Simulation summary

monoclinic niobium oxydibromide [C2] was studied in vdW-DF3-opt2, where its volume per atom equals 23 A^3/atom.